- TaV$_{2}$Si$_{6}$ [C222], neutral Ta monovacancy, simulation box of 36 atoms: r²SCAN+SOC electronic density of states near the Fermi level (within about 0.4 eV) 0.365 states/eV per atom
- Fe$_{2}$Si$_{3}$ [P$\bar{3}$m1], neutral Si monovacancy (11-fold site), 30-atom host supercell, Si-rich regime: r2SCAN (remark: doubtful: a missing or small moment may come from starting with too little spin, or none) ΔE$_{f}$ 2.8 eV
- theta-TaN: rev-vdW-DF2 electronic density of states near the Fermi level (within about 0.4 eV) 0.062 states/eV per atom
- ZrNb$_{3}$N$_{4}$(11$\bar{2}$0) surface [P$\bar{6}$m2], 7.5 Å thick: HSE06 electronic density of states near the Fermi level (within about 0.2 eV) 0.426 states/eV per atom
- Sc$_{5}$SiS$_{4}$ [I4/m]: LDA mean atomic volume 17 Å³ per atom
- Ti$_{4}$CuSi$_{4}$(010) surface [C2/m], 3.6 Å thick: SG4 vacuum work function 4.0 eV
- ScNiSn [F$\bar{4}$3m]: LDA heat of formation -0.7 eV per atom
- Hf2TiCrN4 [I-4m2], (100) surface, 10.9 Å film: r²SCAN+rVV10 electronic density of states near the Fermi level (within about 0.2 eV) 0.284 states/eV per atom, near-E$_{F}$ spin polarization -2.89 %, largest local magnetic moment (spin contribution) 3.082 μ_B